CrGeO5Y (space group Pbam, No. 55) | r2SCAN+U | atomic volume: 11.0 Å³/atom
N6NdPrW2 (space group R3, No. 146) | r2SCANh (remark: 4f levels left out) | theoretical bandgap: 2.24 eV
Sm2Hg2W3O12(SeO4) (space group P1) | HSE (remark: 4f levels left out) | theoretical Eg^dir: 4.13 eV | theoretical Eg^SOC: 3.83 eV
ordered Cd0.5Zn0.5Se (space group P-4m2, No. 115) | r2SCAN+rVV10 | mass density: 5.52 g/cc | E_hull (compound itself excluded from the hull): 14 meV atom⁻¹ | crystal binding energy relative to isolated atoms: 2.87 eV per atom
BClS (space group P63mc, No. 186) | r2SCAN+rVV10 | magnetization M: 0.00 μB per atom
CrLiO6Se2 (space group P3, No. 143) | r2SCAN+U | magnetization M: 0.00 μB per atom
In3NO3 (space group R-3m, No. 166) | HSE | theoretical Eg^dir: 1.34 eV | theoretical Eg^SOC: 1.34 eV
PaPtSe (space group P4/nmm, No. 129) | DFT-LDA | shear elastic modulus: 47 GPa | Young's modulus (Y): 126 GPa
Gd2O6W (space group P212121, No. 19) | r²SCAN | mass density: 8.15 g/cc | E_hull (compound itself excluded from the hull): 8 meV atom⁻¹ | crystal binding energy relative to isolated atoms: 6.91 eV per atom
double perovskite Ca2CoO6Te | r2SCAN+U | formation energy per atom: -2.25 eV per atom
AgScTe2 (space group P-3m1, No. 164) | Meep, on r2SCAN+rVV10 with the gap of HSE06 | wire-grid polarisation extinction ratio for 365 nm light: 27.7 dB | wire grid polarizer transmission (365 nm): 66 %
BiInS3 (space group P21/m, No. 11) | Boltzmann equation in r2SCAN+rVV10 | coherence fraction κC/(κP + κC) at room temperature from r2SCAN BTE calculations: 14.00 % | lattice thermal conductivity anisotropy ratio κ_max/κ_min at room temperature (BTE, r2SCAN): 2.32 | lattice thermal conductivity along the least conductive direction at room temperature (BTE, r2SCAN): 1.02 W/mK | r2SCAN Boltzmann-equation mean phonon linewidth relative to frequency at room temperature: 4.00 % | average κ_lat (r2SCAN+vdW, 300 K): 1.7 W/mK
Si3As2Se8 (space group Pccm) | r2SCAN, from the optical spectrum | ωp,intra: 4.38 eV
YCrB4 (space group Pbam), (211) surface | r2SCAN+rVV10 | work function: 4.14 eV
Al2PbS4 (space group Cccm, No. 66) | HSE | theoretical bandgap: 3.48 eV
C4MoReW2 (space group Amm2, No. 38) | GGA-PBEsol | shear elastic modulus: 301 GPa | Young's modulus (Y): 727 GPa
F5RbZr (space group P-1, No. 2) | PBE0 | theoretical Eg^dir: 8.89 eV | mass density: 4.37 g/cc | E_hull (compound itself excluded from the hull): 0 meV atom⁻¹
Al2BeN4Si (space group I-42m, No. 121), temperature: 300, grain: 20 | Boltzmann equation in r2SCAN | average lattice thermal conductivity at room temperature from the Boltzmann transport equation with r2SCAN: 107.39 W/mK | lattice thermal conductivity along the least conductive direction at room temperature (BTE, r2SCAN): 101.61 W/mK | lattice thermal conductivity anisotropy ratio κ_max/κ_min at room temperature (BTE, r2SCAN): 1.17 | r2SCAN Boltzmann-equation mean phonon linewidth relative to frequency at room temperature: 0.20 % | coherence fraction κC/(κP + κC) at room temperature from r2SCAN BTE calculations: 0.00 % | direction-averaged κL (r2SCAN, 300 K, 20 nm grains): 20.2 W/mK
Cd2I2Mg2Te3 (space group I-4m2, No. 119) | rev-vdW-DF2 | magnetization M: 0.00 μB per atom
BeNiP (space group Pnma, No. 62) | r²SCAN | formation energy per atom: -0.16 eV per atom
Mo3NaTe3 (space group P63/m, No. 176) | r²SCAN | bulk modulus K: 35 GPa
V3SbO10 (space group P1) | r²SCAN | formation energy per atom: -2.18 eV per atom
PtZn4 (space group Cm) | r2SCAN, from the Fermi surface | mean intraband plasma frequency: 4.79 eV
AgCsTe (space group R3m, No. 160) | r2SCAN+rVV10 | mass density: 5.25 g/cc | crystal binding energy relative to isolated atoms: 2.83 eV per atom